DFT results

[SevenNet-0 (machine-learned potential)] trigonal MgYIr2In2 in P-3m1, trigonal (remark: doubtful: it relaxed to a cell whose proportions differ from the given one's by over 8%): G_Hill = 22.90 GPa, E_VRH = 64.18 GPa, C11 = 164.8 GPa, C12 = 115.8 GPa, C13 = 77.27 GPa, C33 = 129.9 GPa
[r2SCAN] trigonal PdCuSb2 in P-3m1, trigonal: phonon-limited in-plane resistivity ρab at room temperature = 11.76 uOhm cm, phonon-limited electrical resistivity ρc at room temperature = 16.67 uOhm cm, electron-phonon coupling constant λ = 0.478, electronic MFP λe (T = 300 K) = 8.880 nm